PBEsol predicts that CoRuTiGe(110) (space group F-43m) (slab thickness = 4.2 Å) has a work function φ of 4.37 eV.